Simulation summary

clean (111) surface of Cu₂O, surface Cu atom (bonded to 2 O; 0.6 Å below the adsorbate-free surface's top heavy atom) beside reacted 1,3-dimethylimidazol-2-ylidene (turned into C5H8N2O (with O from the slab, with no bond to the surface)), coverage 0.81 per nm² by r2SCAN ΔSCF on r2SCAN+rVV10 geometries (remark: its lab check passed, but had no case like this; another termination may be more stable; the surface is metastable, as it has a lower form; includes a rearrangement of the slab; other products may be lower; less sure for a transition metal in a compound) → Cu 2p3/2 binding energy shift relative to the substrate peak 0.18 eV, ΔBE_initial(Cu 2p3/2) vs. substrate peak -0.03 eV, final-state (screening) contribution to the Cu 2p3/2 binding energy shift from the substrate line 0.21 eV